First-principles data

We ran r2SCAN+U on iron(III) oxyhydroxide (FeO(OH)) in #29 and found that its density is 4.64 g cm⁻³ and its E_hull (compound itself excluded from the hull) is 102 meV/atom. In the lab, FeO(OH) (goethite, Pnma) shows a density of 4.3 g/cm³ (specific gravity).